Simulation summary

| compound | space group | system | theory | result |
|---|---|---|---|---|
| hexagonal Sc4SbS3 | P63/mmc, hexagonal | neutral antisite Sb on the Sc sublattice (Sb_Sc) (next to 3 S and 3 Sb), 48-atom simulation cell | DFT (r2SCAN) | mean outward shift of the defect site's first shell of neighbours 0.238 Å; largest shift of a host atom 0.353 Å |
| rhombohedral CaZnSbH | R-3m, rhombohedral | (11-20)-oriented surface, film thickness 4.3 Å | optB88-vdW | ionization potential 4.8 eV |